At the ωB97M-V/C-PCM//B3LYP-D4 level, the reaction HF + Si(SiH3)2(OSiH3)2 → SiF(SiH3)(OSiH3)2 + SiH4 in aqueous solution (purely implicit solvation in pure water, undissociated molecules at 1 M) (remark: checked against only a few measurements) shows a free-energy change ΔG from reactants to products at 25 °C of -165.4 kJ/mol.
At the PBEsol + Boltzmann transport with a constant mean free path level, La2Au (space group Pnma) (r2SCAN structure, axes b < a < c) (remark: the same calculation in r2SCAN missed its lab check; so anisotropic that a polycrystal's value can lie far from the mean) shows an apparent Hall density at T = 295 K based on the magnitude of the average R_H of 3.00 ×10²² cm⁻³ and a carrier Hall mobility normalised to a mean free path of 1 nm at 295 K of 0.995 cm2/V·s.
According to rev-vdW-DF2//r²SCAN+rVV10, the reaction [C5H7O2]* + Mo(cht)(CO)3 → [C5H7O2]Mo(cht)(CO)2* + CO (Mo(cht)(CO)3 = tricarbonyl(cycloheptatriene)molybdenum) at a full inhibitor layer of acetylacetone (enol) (bound by Hacac + OH* → C5H7O2* + H2O; 3.6 per nm²), less one molecule per cell, on a-Al2O3 with a surface OH coverage of 7.2 per nm² (slab cell with a surface area of 1.11 nm²) (remark: not checked against measurements; a lower path may exist; one patch of a glass that a learned potential made; the slab has a lower form; the top may be a constrained point on the way into the layer) has an E_TS relative to the separated reactants of 2.19 eV.
At the r²SCAN+rVV10 level, vacancy-compensated Al-doped ZrO2 (monoclinic, P21/c) with 6.25% Al on cation sites and 1.56% vacancies on O sites (lattice-matched to the polar phase's (001) plane under 0% biaxial strain, own minimum-energy orientation, cation disorder from a single Zr30Al2O63 SQS) shows a crystallographic density of 5.696 g/cm3 and an effective IR-active phonon frequency of 350 cm⁻¹.
At the r²SCAN on HSE06 geometries level, N on C's site next to a vacancy of C in C (space group Fd-3m) (charge -1, spin 1, about C3v symmetry, nucleus: N with 3 C at 1.47 Å, part of the defect, 2.74 Å from the atom with the most spin) shows a quadrupolar coupling constant C_Q for nitrogen-14 of -7.33 MHz and a site spin magnetisation (Voronoi-cell integration) of 0.009 electrons.
At the HISS level, a substitutional iridium impurity in diamond-cubic germanium (total spin moment of 1 μB in the 0 charge state and 0 μB in the -1 charge state) (remark: the spin is unsure; such values missed their lab check) shows a vertical luminescence energy for conduction-band electron capture, initial defect charge 0 of 0.24 eV, a vertical photoionization energy for electron emission from charge state -1 of 0.63 eV, a vertical optical emission energy, defect to valence band, charge -1 before capture of 0.43 eV and a vertical photoionisation energy for hole release from charge state 0 of 0.83 eV.
At the ωB97M-V//r²SCAN+rVV10 level, B2H6 adsorbed on a freestanding MoS2 monolayer with one S vacancy per 16 top-layer S sites (non-dissociative adsorption, θ = 0.72 nm⁻²) (remark: not checked against measurements) shows a ΔE_ads (negative means binding) of -0.34 eV.
At the PBEsol (partly with r²SCAN force constants) + T-matrix and Boltzmann transport level, a substitutional scandium impurity at the carbon site in 4H-silicon carbide (space group P63mc) (4H crystal, +1 charged defect, Sc relaxes away from the C h-site, interstitial-like with an adjacent vacancy, no scattering by free electrons or holes, direction-averaged) (remark: the same calculation in r2SCAN missed its lab check on dopants that give free carriers; the defect's scattering is probably a little low; rough, as it's largely extrapolated to long waves; from a small supercell, whose images affect the defect strongly) shows a phonon heat conductivity for 1 × 10²¹ defects per cubic centimeter at 300 K of 66.9 W/(m K).
At the PBEsol on HSE06 geometries level, a substitutional phosphorus impurity at the silicon site adjacent to a substitutional boron impurity at the silicon site in low quartz (silica) (charge -1, spin 1/2, about C1 symmetry, nucleus: O with 1 B at 1.46 Å and 1 Si at 1.59 Å, 3.82 Å from the atom with the most spin) (remark: this charge is never the stable one) shows a ¹⁷O hyperfine coupling (A_xx + A_yy + A_zz)/3 of -7.06 MHz, an electron–nuclear dipolar coupling constant T for ¹⁷O (A∥ = A_iso + 2T) of -2.70 MHz, a ¹⁷O nuclear quadrupole coupling e²Qq/h of -5.59 MHz and a site spin magnetisation (Voronoi-cell integration) of 0.016 electrons.
According to HSE06 + Boltzmann transport with a constant mean free path, tetragonal LaNiBN (space group P4/nmm) (at the r2SCAN equilibrium geometry) (remark: not checked against measurements) has a transverse orbital magnetoresistance Δρ/ρ at Bλ = 100 T nm (averaged over three axes) of 1.6 %, a transverse orbital magnetoresistance Δρ/ρ at Bλ = 1000 T nm (averaged over three axes) of 32 %, an ordinary (orbital) longitudinal magnetoresistance averaged over three axes at a field–mean-free-path product of 100 T nm of 0.70 % and an ordinary (orbital) longitudinal magnetoresistance averaged over three axes at a field–mean-free-path product of 1000 T nm of 13 %.
At the transition-state theory on optB88-vdW//r²SCAN+rVV10 level, tetraisopropoxohafnium adsorbed on a full inhibitor layer of acetic acid (bound by AcOH + NH2* → C2H3O2* + NH3; 4.3 per nm²), less one molecule per cell, on a-Si3N4 slab terminated by NH2 (4.3 nm⁻²) and NH (4.3 nm⁻²) (slab cell with a surface area of 1.16 nm²) (remark: not checked against measurements; crowded by its periodic images; one patch of a glass that a learned potential made; the slab has a lower form; with estimated vibrations) shows an activation energy of non-dissociative desorption at 250 °C (Arrhenius) of 1.63 eV, a 150 °C rate constant for desorption as the intact molecule, as log10(k/s⁻¹) of 3.9, a 250 °C rate constant for desorption as the intact molecule, as log10(k/s⁻¹) of 7.6 and a 350 °C rate constant for desorption as the intact molecule, as log10(k/s⁻¹) of 10.1.
At the r²SCAN-D4//ωB97X-D3(BJ) level, the gas-phase dissociative ionization e⁻ + TiEtCl3 → TiCl3 + C2H5⁺ + 2 e⁻ (remark: not checked against measurements) shows a reaction threshold energy from thermochemistry at 0 K of 10.45 eV.
According to LC-ωPBE-D3(BJ)/SMD//B3LYP-D4, the aqueous etch step in which OH⁻ breaks the Si-O bond of the Al-silicate cluster Si(OH)3-OAl(OH)2(H2O) (explicit solvation by 3 further H2O, 1 mol dm⁻³ etchant, associative mechanism as an alternative to the lowest route found) (remark: this method missed its lab check; the metal has fewer neighbors than in many solids, so may react far more easily than its film; the metal may hold too few waters; forms with a further bridge, which can be much lower, were left out) has a Gibbs free energy of activation ΔG‡ at 25 °C for the greatest climb from the reactants or any previously reached minimum of 110.9 kJ/mol.
According to optB88-vdW//r²SCAN+rVV10, the reaction O-H* + MoOCl4 → O-MoCl4(OH)* on amorphous MoO3 with 4.1 OH per nm² (a model of molybdenum's native oxide) (1.46 nm² cell) (remark: r2SCAN+rVV10 missed its lab check on barriers; from a constrained structure, not a true saddle; one patch of a glass that a learned potential made) has an E_TS − E_IS, with the adsorbed state as initial state (IS) of 1.18 eV and an E_TS relative to the separated reactants of 0.20 eV.
At the LAK with a full core hole on r²SCAN geometries level, an O atom (neighbours Ga at 1.80 Å (which has 4 O), Zn at 1.87 Å (4 O), In at 2.20 Å (6 O); 3.53 Å from the defect) at an O vacancy (charge 0; the missing O was bonded to 1 Ga and 2 Zn; nearest metals Zn at 1.8 Å, Zn at 2.4 Å, Ga at 3.5 Å, Zn at 3.6 Å and Zn at 3.6 Å) in InGaZnO4 in the amorphous phase (broadened by 1 eV, energy scale aligned to the experimental peak of ZnO) (remark: such values missed their lab check; a learned potential made the glass; it may ionize in a larger cell; includes a lasting rearrangement of the glass) shows an O K-edge absorption threshold (taken at a cross-section of 0.25 Mb) of 531.87 eV, a normalized first moment of the O K-edge XAS spectrum over 528–548 eV of 538.65 eV, an E_peak (O K-edge XAS, peak 1 of 2) of 535.6 eV and an energy position of oxygen K-edge XANES peak 2 of 2 of 538.8 eV.
According to a collision-limit estimate on CCSD(T)//PBE0-D3(BJ), the gas-phase reaction PdCl2 → PdCl + Cl (remark: not checked against measurements; spin-orbit coupling is treated only roughly; a large T1 diagnostic) has a log10 of an upper bound on the high-pressure rate constant in s⁻¹ at 200 °C of -6.0, a log10 of an upper bound on the high-pressure rate constant in s⁻¹ at 300 °C of -2.0 and a log10 of an upper bound on the high-pressure rate constant in s⁻¹ at 400 °C of 0.7.
According to HSE06, wz-GaN:Sr,Ge with 25% Sr and 25% Ge as percentages of all cation sites (unstressed, disorder represented by a single Ga24Sr12Ge12N48 quasirandom cell) (remark: the same calculation in r2SCAN+rVV10 missed its lab check) has an in-plane optical dielectric constant (perpendicular to c) of 5.43 and an electronic dielectric constant along [0001] of 5.44.
According to RPBE, a substitutional antimony impurity at the silicon site in CaF2-type cobalt disilicide (remark: not checked against measurements) has a defect relaxation volume of 10.7 Å^3, a dE_f/dε for biaxial strain in the (001) plane, tension positive of -85 meV/% and a strain derivative of the defect formation energy under uniaxial tension along [100] of -26 meV/%.
At the harmonic transition-state theory on r²SCAN+rVV10//rev-vdW-DF2 level, the reaction Al(CH3)Br2(a) → Al(CH3)Br(a) + Br(a) on Al-terminated γ-TiAl(110) (remark: the same calculation in rev-vdW-DF2 missed its lab check on barriers; the slab's lower magnetic state isn't used) shows a log10 of the rate constant of the forward reaction in s⁻¹ at 200 °C of 11.1, a log10 of the rate constant of the forward reaction in s⁻¹ at 300 °C of 11.4, a log10 of the rate constant of the forward reaction in s⁻¹ at 400 °C of 11.6, a log10 of the backward rate constant in site⁻¹ s⁻¹ at 300 °C and unit coverages of 12.0 and a log10 of the reactive uptake coefficient per gas-surface collision at T = 300 °C of 0.0.
According to detailed balance with unit sticking on r²SCAN+rVV10//rev-vdW-DF2, SiBr2Cl2 on Si-terminated HfSi(210) (b < c < a setting) (remark: the same calculation in rev-vdW-DF2 missed its lab check on binding energies) has a log10 of the desorption rate constant in s⁻¹ at 200 °C of 8.5, a log10 of the desorption rate constant in s⁻¹ at 300 °C of 9.9 and a log10 of the desorption rate constant in s⁻¹ at 400 °C of 10.8.
According to LAK + Boltzmann transport with a constant mean free path, pyrite-type silicon diphosphide (space group Pa-3) (at the r2SCAN equilibrium geometry) (remark: not checked against measurements) has a transverse orbital magnetoresistance Δρ/ρ at Bλ = 100 T nm (averaged over three axes) of 3.2 %, a transverse orbital magnetoresistance Δρ/ρ at Bλ = 1000 T nm (averaged over three axes) of 130 %, an ordinary (orbital) longitudinal magnetoresistance averaged over three axes at a field–mean-free-path product of 100 T nm of 0.54 % and an ordinary (orbital) longitudinal magnetoresistance averaged over three axes at a field–mean-free-path product of 1000 T nm of 6.3 %.
According to ωB97M-V//ωB97X-D3(BJ), the gas-phase dissociative electron attachment e⁻ + IrCp(CO)(SMe2) → Ir(CO)(SMe2) + Cp⁻ (remark: not checked against measurements) has a reaction threshold energy from thermochemistry at 0 K of 1.73 eV.
At the transition-state theory on optB88-vdW//r²SCAN+rVV10 level, the reaction HfCp(NMe2)3 → Hf(C5H5)(NMe2)2* + NMe2* (HfCp(NMe2)3 = (cyclopentadienyl)tris(dimethylamido)hafnium) at a full inhibitor layer of C6H6 (bound by C6H6 → C6H6*; 2.5 per nm²) on Ru (0001), bare (1.57 nm² supercell, gas pressure 10 Pa) (remark: not checked against measurements; includes a rearrangement of the surface; the inhibitors move aside, over an unknown barrier; the product can fall back, so it assumes a further step that takes 1 s; with estimated vibrations) shows a log10 of the net turnover frequency in s⁻¹ at 150 °C, neglecting competing reactions of -33.8, a log10 of the net turnover frequency in s⁻¹ at 250 °C, neglecting competing reactions of -31.3 and a log10 of the net turnover frequency in s⁻¹ at 350 °C, neglecting competing reactions of -29.5.
At the r²SCAN + T-matrix and Boltzmann transport level, a substitutional yttrium impurity at the gallium site in zinc-blende gallium arsenide (defect conc. 1E20/cm³, charge 0) (remark: this method missed its lab check) shows a reduction in lattice thermal conductivity at 300 K of 50 % and an additional thermal resistivity at 300 K of 23 m K/kW.
According to r²SCAN+rVV10, antipolar orthorhombic (Pbca) Hf0.5Zr0.5O2 with La on 6.25% of the cation sites and compensating vacancies on 1.56% of the O sites (clamped to the polar phase's (001) plane at -2% biaxial strain, in its own lowest orientation, one quasi-random Hf15Zr15La2O63 cell) has a mean net Bader charge of La of 2.14 e, a mean net Bader charge of Hf of 2.72 e, a mean net Bader charge of Zr of 2.68 e and a mean net Bader charge of O of -1.35 e.
At the ωB97M-V//ωB97X-D3(BJ) level, SeF2⁻(g) → SeF⁻(g) + F(g) (remark: not checked against measurements) shows a dissociation energy D_0 of 3.42 eV.
According to ωB97M(2)//PBE0-D3(BJ), the gas-phase reaction Pt(C5Me5)Me3 → PtMe3 + C5Me5 (remark: not checked against measurements; far from the other functionals) has an enthalpy of bond dissociation at 298 K of 356.0 kJ/mol.
According to HSE06 on r²SCAN+rVV10 geometries, wurtzite GaN with Ca on 16.7% of the cation sites and Hf on 16.7% of the cation sites (stress-free, one quasi-random Ga32Ca8Hf8N48 cell, uniform polarization reversal through the layered hexagonal structure) (remark: not checked against measurements) has a transition-state energy for polarization switching, relative to the initial polar state of 247.4 meV per formula unit.
According to rev-vdW-DF2, Ru(cyclo[CH2CHCHCHCHCH]) adsorbed on Al-terminated RuAl(100) (remark: this method missed its lab check) has a formation energy with Ru(s), CH4(g) and H2(g) as reference states of 5.86 eV.
At the optB86b-vdW on r²SCAN geometries level, vacancy-assisted zinc migration in cubic zirconium nitride (space group Fm-3m) (substitutional on the N site, paired with a N vacancy, chemical potentials limited by the elemental phases or spontaneous vacancy formation, competing compounds neglected) (remark: the same calculation in r2SCAN missed its lab check; diffusion in real samples may be far faster) shows a Zr-rich activation energy for diffusion via equilibrium vacancies of 2.93 eV and a N-rich activation energy for diffusion via equilibrium vacancies of 5.75 eV.
According to rev-vdW-DF2, Mo((CH3)3CN)2(NH) adsorbed on Mo/N-terminated β-Mo2N(001) has a Bader charge on the adsorbate (net) of -1.09 e, a Δφ on adsorption at 1.62 nm² per adsorbate of -0.90 eV and a highest unscaled harmonic adsorbate frequency ω_max of 3356 cm⁻¹.
According to r2SCAN, an O atom (bonded to 1 In and 2 Ga; to 2 In and 2 Ga without the defect; 2.91 Å from the defect) at interstitial H (charge +1; as a hydroxyl; nearest metals Ga at 2.5 Å, Ga at 2.5 Å, In at 2.6 Å, Ga at 2.7 Å and In at 3.1 Å) in In-Ga-Zn oxide (amorphous, 2:2:1 metal atomic ratio) (remark: such values missed their lab check; a learned potential made the glass) has a ¹⁷O C_Q of 5.10 MHz and a η (EFG) of 0.88.